Formula; Case; Functional; Remark; Zn 2p3/2 XPS binding energy referred to the vacuum level of the surface before adsorption and calibrated to a single measured peak [eV]
bare amorphous InGaZnO₄ substrate; "surface Zn atom (bonded to 4 O; 1.7 Å below the adsorbate-free surface's top heavy atom) beside intact adsorbed SiH3(NiPr2), surface coverage 0.86 nm⁻²"; HSE06 ΔSCF on r2SCAN+rVV10 geometries; "its lab check passed, but had no case like this; one small patch, and a learned potential made the glass; partly dissociated, with a bond stretched by over 18%; its calibration, in a metal, may not carry over; at best metastable, as a reacted form is lower; a bond of the surface opens"; 1027.31
clean wz-ZnO(101̄0) surface; "surface Zn atom (bonded to 2 O, and to 2 Cl of the adsorbate; 1.4 Å above the adsorbate-free surface's top heavy atom) beside the adsorbed product of the step HfCl3* → HfCl2* + Cl* (earlier: HfCl4 dissociates at its bond to Cl), surface coverage 0.75 nm⁻²"; PBEsol ΔSCF on r2SCAN+rVV10 geometries; "its lab check passed, but had no case like this; its calibration, in a metal, may not carry over; the product may have lower forms"; 1027.37